DFT results

TaRh₂Zn (space group Fm-3m) was studied in r²SCAN, where its formation energy equals -0.60 eV per atom. Within r2SCAN+rVV10, C₄H₁₄N₂O₁₆Se₆Zn₂ (space group P-1) is found to have a formation energy of -0.72 eV per atom. BaMg₅Bi₄ (space group P-3m1) was studied in r2SCAN+rVV10, where its formation energy equals -0.54 eV per atom. LaNdCu₂O₂Te₂ (space group P4mm) was studied in r²SCAN, where its formation energy equals -2.03 eV per atom. Within r²SCAN, U₂TiS₅ (space group Pnma) is found to have a formation energy of -1.77 eV per atom. Li₃Ce₃US₈ (space group R-3m) was studied in r²SCAN, where its formation energy equals -1.99 eV per atom. BaMo(BO₃)₂ (space group P-1) was studied in r2SCAN+U, where its formation energy equals -2.69 eV per atom. YRhSn₂ (space group Cmcm) was studied in r²SCAN, where its formation energy equals -0.77 eV per atom. Y₂Rh₅ZnGa₂ (space group P4/mbm) was studied in r²SCAN, where its formation energy equals -0.76 eV per atom. Within r²SCAN, YAu₂In₂ (space group Pmmn) is found to have a formation energy of -0.63 eV per atom. NdBi₃O₄Br₄ (space group Amm2) was studied in r2SCAN+rVV10, where its formation energy equals -1.78 eV per atom. Within r²SCAN, Na₄YPu₃S₈ (space group R-3m) is found to have a formation energy of -1.99 eV per atom. USnF₆ (space group P2/c) was studied in r2SCAN+rVV10, where its formation energy equals -3.43 eV per atom. C₂H₂CuN₃ (space group P-1) was studied in r2SCAN+rVV10, where its formation energy equals 0.06 eV per atom. Within r2SCAN+rVV10, C6H4N3NaO3S (space group P21/c) is found to have a formation energy of -0.34 eV per atom. ScZrTiIn (space group P4/nmm) was studied in r²SCAN, where its formation energy equals -0.22 eV per atom. ZrPd8Zn2 (space group C2/m) was studied in r²SCAN, where its formation energy equals -0.53 eV per atom. Ni₃Rh₂Ga₈ (space group Cmmm) was studied in r²SCAN, where its formation energy equals -0.43 eV per atom. Within r²SCAN, PdCu₄Ag (space group Cmmm) is found to have a formation energy of -0.01 eV per atom. C₂₀H₂₄N₂O₆ (space group P-1) was studied in r2SCAN+rVV10, where its formation energy equals -0.32 eV per atom. Within r2SCAN+rVV10, TmInSnCl6 (space group P312) is found to have a formation energy of -1.79 eV per atom. Li₃SmAs₂ (space group P-3m1) was studied in r²SCAN, where its formation energy equals -1.16 eV per atom. SiTe (space group Cmc21) was studied in r2SCAN+rVV10, where its formation energy equals -0.02 eV per atom. Within r²SCAN, Zr3CoNiPtAl3 (space group P-6) is found to have a formation energy of -0.79 eV per atom.